hydrolytic Si–N scission mediated by aqueous H₃PO₄ in a Si(NH₂)(OH)₂-NH₂ cluster representing silicon nitride, explicit solvation by 3 further H2O, 1 mol dm⁻³ etchant, by an associative mechanism by ωB97M-V/SMD//B3LYP-D4 (remark: this method missed its lab check) → electronic energy of the third intermediate relative to the separated reactants (adduct) -150.8 kJ/mol, electronic energy of the fourth transition state relative to the separated reactants (Si-N breaks) -106.9 kJ/mol, electronic energy of the product complex relative to the separated reactants -136.9 kJ/mol
H/Co(0001) (θ = 1 ML, fcc hollows), butanethiol adsorbed, 0.84 nm² of surface per supercell by optB88-vdW//r2SCAN+rVV10 (remark: not checked against measurements) → molecular adsorption energy (negative if bound) -0.68 eV
Al₂SiO₅/GaN(0001), mean line of the regular Ga atoms inside the GaN in a stack by r2SCAN ΔSCF on HSE06 geometries (remark: one small model of the interface) → difference of the Ga 2p binding energy from that of gaseous GaCl3 (the solid's counted from the valence band maximum of GaN, and the gas's from the vacuum level) -10.54 eV
one Pd atom on free-standing monolayer 1T-ZrS2 with two S vacancies, one in each face and as close as they can be, where it lands, in a periodic sheet of 46 atoms by r2SCAN+rVV10 → highest filled level relative to the vacuum (on the atom's side) -5.16 eV, lowest empty level relative to the vacuum (on the atom's side) -5.04 eV
gas-phase reaction MgCl(NEt2) → MgCl + NEt2 by a collision-limit estimate on PBE0-D3(BJ) (remark: not checked against measurements) → log10 of an upper bound on the high-pressure rate constant in s⁻¹ (200 °C) -12.0, log10 of an upper bound on the high-pressure rate constant in s⁻¹ (300 °C) -6.7, log10 of an upper bound on the high-pressure rate constant in s⁻¹ (400 °C) -3.0
GaAs(110) surface without adsorbates, reaction Al(CH3)3(g) → Al(CH3)2* + CH3* (dissociative adsorption; Al(CH3)2 goes to the As atom and CH3 to the Ga atom) at two bonded surface atoms (bare Ga and bare As), slab model with a 1.35 nm² lateral cell by rev-vdW-DF2//r2SCAN+rVV10 (remark: not checked against measurements) → adsorption energy before reaction (negative if bound) -0.94 eV, reaction energy (from the separated reactants to the product) -1.04 eV
Ti-O bond breaking by F⁻(aq) in TiO₂ modeled as a Ti(OH)₂F-OTi(OH)₃ cluster, 3 additional explicit waters, etchant concentration 1 mol/L, via initial coordination of the entering group to the metal by ωB97M-V/C-PCM//B3LYP-D4 (remark: this method missed its lab check; the change with temperature is unreliable; the metal has fewer neighbors than in many solids, so may react far more easily than its film; the metal may hold too few waters; ωB97M-V's barriers on metals are below measured ones; forms with a further bridge, which can be much lower, were left out) → log10 of the Eyring rate per bond in s⁻¹ (80 °C, 1 mol/L of etchant) 5.7
H-transfer step from adsorbed CHCCC to the Ru(101̄5) surface, CHCCC* → CCCC* + H* by rev-vdW-DF2 (remark: this method missed its lab check) → activation barrier from the adsorbed reactant 0.62 eV
diamond cubic Si, nearest-neighbor Cᵢ–C(Si) pair, charge 0, D2d symmetry, local vibrational mode: the 3rd highest of 3 by HSE06 at r2SCAN's lattice (remark: the ground state's spin is unsure) → harmonic wavenumber (64-site cell, one k-point) 557 cm-1
single Cu adatom on bare rutile TiO2(110) by r2SCAN+rVV10 (remark: this method missed its lab check on barriers; the program warned about an electronic state; may depend on the cell and k-mesh; depends on the slab's thickness) → hopping diffusion barrier in the second easiest direction 1.320 eV
short-circuited thin-film capacitor of (001)-oriented P4mm PbTiO₃ contacted by the MoO₂ planes of two SrMoO₃(001) electrodes, 17 cation planes thick, ending in PbO, cubic perovskite SrMoO3 strained to fit the film, abrupt single-domain model, planes counted from the interface that the polarization points away from by r2SCAN+rVV10 (remark: not checked against measurements) → mean cation Bader charge in cation plane 13 1.43 e, mean cation Bader charge in cation plane 14 2.26 e, mean cation Bader charge in cation plane 15 1.42 e, mean cation Bader charge in cation plane 16 2.23 e, mean cation Bader charge in cation plane 17 1.43 e
Σ59 (7-13)[11-2] symmetric tilt grain boundary in fcc Cu by PBEsol + Landauer transport (remark: the same calculation in r2SCAN missed its lab check) → specific resistance 0.149 fΩ m², mean electron reflection probability 14.6 %, Landauer conductance per area 0.9824 ×10¹⁵ S/m²
amorphous In-Ga-Zn oxide (In:Ga:Zn = 1:1:2), O atom (neighbours Zn at 1.94 Å (which has 4 O), Zn at 1.94 Å (4 O), Zn at 2.00 Å (4 O), In at 2.25 Å (5 O)), defect-free, quenched sample 1, 1 eV broadening, energy scale calibrated to ZnO's measured peak by r2SCAN with half a core hole (remark: not checked against measurements; a learned potential made the glass) → peak cross-section of the O K-edge absorption (1st of 5 peaks) 1.02 Mb, peak cross-section of the O K-edge absorption (2nd of 5 peaks) 0.86 Mb, peak cross-section of the O K-edge absorption (3rd of 5 peaks) 1.10 Mb, peak cross-section of the O K-edge absorption (4th of 5 peaks) 0.52 Mb, peak cross-section of the O K-edge absorption (5th of 5 peaks) 0.52 Mb
silyl-transfer reaction TiBr₄ + Si₂H₆ → Ti(SiH₃)Br₃ + SiH₃Br in the gas phase by ωB97M-V//ωB97X-D3(BJ) → Eckart tunneling factor at the highest transition state (100 °C) 1, Eckart tunneling factor at the highest transition state (200 °C) 1, Eckart tunneling factor at the highest transition state (300 °C) 1, Eckart tunneling factor at the highest transition state (400 °C) 1
Y,Si-codoped t-ZrO₂ (P42/nmc) with 6.25% Y and 3.12% Si on the cation sublattice and 1.56% of O sites vacant for charge compensation, zero pressure, one Zr₂₉Y₂SiO₆₃ SQS by DFT (r2SCAN) (remark: not checked against measurements) → mean optical permittivity 4.90
β-phase Si₃N₄ (0001) surface with areal densities of 6.0 NH₂/nm² and 6.0 NH/nm², band of the Si-N stretch of NH bonded to Hf and Si (mixed with the motion of the slab's own bonds; one mode per cell) at the reacting site after the step N-H* + Hf(NMe2)4 → N-Hf(NMe2)3* + HNMe2, computational cell 1.5 nm² in area by r2SCAN+rVV10 (remark: not checked against measurements; the product may have lower forms) → infrared intensity (per cell, field normal to the surface) 95 km/mol
conversion of [WO₂(H₂PO₄)(OH)(H₂O)₂] to [WO(H₂PO₄)₂(OH)₂(H₂O)] in water with uptake of H₃PO₄ and release of H₂O, ligand, in any protonation state: phosphate by ωB97M-V/SMD//B3LYP-D4 with 12 explicit outer waters (remark: not checked against measurements, and ωB97M-V/SMD's mean absolute error on binding constants is 1.8 log units) → log10 of the equilibrium constant at 25 °C 1.0, standard Gibbs energy of reaction at 25 °C -5.5 kJ/mol
oxidation of the Si–Si bond in the silicon cluster model SiH₂(OH)–Si(OH)₃ by aqueous peracetic acid, 3 additional explicit water molecules, 1 M etchant, stepwise oxidation by ωB97M-V/SMD//B3LYP-D4 (remark: this method missed its lab check) → Gibbs energy barrier at 25 °C (largest rise from the reactants or any minimum reached first) 75.1 kJ/mol, log10 of the Eyring rate per bond in s⁻¹ (25 °C, 1 mol/L of etchant) -0.4, log10 of the second-order Eyring rate constant per bond in L mol⁻¹ s⁻¹ (25 °C, dilute limit) -0.4
hydroxylated monoclinic ZrO₂(1̄11) facet bearing 4.5 bridging OH groups per square nanometer, MoCl5 adsorbed on a full inhibitor layer of butanethiol (bound by BuSH + OH* → C4H9S* + H2O; 3.0 per nm²), less one molecule per cell,, 1.33 nm² of surface per supercell by r2SCAN+rVV10 (remark: not checked against measurements) → molecular adsorption energy (negative if bound) -2.29 eV
TiAl3 (space group I4/mmm), Si on Ti's site, rich limits set by the pure elements or spontaneous vacancies, ignoring other compounds by optB86b-vdW on r2SCAN geometries (remark: not checked against measurements) → solution energy (Ti-rich, Si from bulk Si) 2.81 eV, solution energy (Al-rich, Si from bulk Si) 1.21 eV
MgO(111) after surface hydroxylation, with 13.1 OH/nm² in bridging positions, surface O atom (bonded to H and 3 Mg, and to O of the adsorbate; donating 2 H bonds to O; 0.2 Å above the adsorbate-free surface's top heavy atom) beside adsorbed atomic O, coverage 1.09 × 10¹⁴ cm⁻² by r2SCAN+rVV10 (remark: at best metastable, as a reacted form is lower) → bond length O-H 0.97 Å, shortest bond length O-Mg 2.19 Å, longest bond length O-Mg 2.31 Å, bond length O-O (to the adsorbate) 1.50 Å, shortest hydrogen-bond length from H to its acceptor (donated to O) 2.18 Å
gaseous BMe2(SH) by PBE0-D3(BJ) → B-C distance (centre to ligand) 1.566 Å, B-S distance (centre to ligand) 1.796 Å, intrinsic atomic orbital charge on the central B 0.20 e, Bader charge on the central B 1.93 e
GaN(0001) with adsorbed H, reaction InCH3(g) → InCH3* (adsorption of a growth species), H adatoms at 0.75 per surface atom, 1.05 nm² cell by ωB97M-V//r2SCAN+rVV10 (remark: not checked against measurements) → adsorption energy (negative if bound) -2.21 eV
am-InGaZnO₄, O atom (neighbours Ga at 1.87 Å (which has 4 O), Zn at 1.90 Å (3 O), Zn at 1.99 Å (4 O), In at 2.36 Å (5 O); 2.94 Å from the defect) at an O vacancy (charge +2; the missing O was bonded to 1 Ga and 2 Zn; nearest metals Zn at 2.6 Å, Zn at 2.8 Å, Zn at 2.9 Å, Ga at 2.9 Å and Ga at 3.5 Å) by HSE06 on r2SCAN geometries (remark: such values missed their lab check; a learned potential made the glass) → quadrupole coupling C_Q of ¹⁷O 2.24 MHz, field-gradient asymmetry η 0.44
gaseous Ir(iPr-amd)(CO)2, name: dicarbonyl(N,N'-diisopropylacetamidinato)iridium by ωB97M-V without VV10//ωB97X-D3(BJ) → dipole moment 4.81 D
gas-phase reaction CoCp(CO)2 → Co(CO)2 + Cp by rev-vdW-DF2//PBE0-D3(BJ) (remark: not checked against measurements) → reaction enthalpy at 298 K 378.2 kJ/mol
tetragonal W₅Si₃ (space group #140), off-center substitutional N at the W site, 4b sublattice of W by r2SCAN + defect scattering theory (remark: not checked against measurements; spin-orbit coupling would change it) → residual resistivity in the dilute limit (averaged over directions) 58.9 μΩ cm per at.%, residual resistivity in the dilute limit (along a) 52.6 μΩ cm per at.%, residual resistivity in the dilute limit (along c) 71.7 μΩ cm per at.%
isolated Sc⁰–Co⁰ atom pair, energies in the center-of-mass system, collision at zero impact parameter, lowest state found by scalar-relativistic LDA (remark: not checked against measurements) → distance of closest approach (at 1000 eV) 0.506 Å, distance of closest approach (at 3000 eV) 0.3398 Å
aqueous [MoO3(C2O4)]²⁻, distorted trigonal bipyramidal, singlet, ligand bound by 2 carboxyl O; ligand, in any protonation state: oxalate by B3LYP-D4/C-PCM with no outer waters → zero-point energy 92.0 kJ/mol, coordination number of Mo 5
elementary step SiBrI₃* → SiI₃* + Br* on the Si-terminated (210) surface of TiSi (cell with b < c < a) by rev-vdW-DF2 (remark: not checked against measurements; an adsorbate has partly split) → reaction energy (each species adsorbed separately) -0.68 eV
O-vacancy defect near the interface of an amorphous Al₂O₃ film on amorphous SiO₂, mixed Al/Si coordination (1 Al, 1 Si), 0.1 Å inside a-SiO₂ from interface 2 by hybrid DFT (HSE06) (remark: one site in one model; a metastable level; a nearby site is lower; a lower state of another sort isn't counted; includes a wider rearrangement of the stack; not converged with the cell's size; this method missed its lab check) → transition level above valence band of amorphous Al2O3 (+2/+1) 1.98 eV, transition level below conduction band of amorphous Al2O3 (+2/+1) 3.45 eV, transition level above valence band of amorphous SiO2 (+2/+1) 2.47 eV, transition level below conduction band of amorphous SiO2 (+2/+1) 5.01 eV
H-transfer step from adsorbed CH₃C(O)CHC(CH₂)O to the Rh(211) surface, CH₃C(O)CHC(CH₂)O* → CH₂C(O)CHC(CH₂)O* + H* by RPBE//rev-vdW-DF2 (remark: not checked against measurements) → reaction energy (each species adsorbed separately) 0.18 eV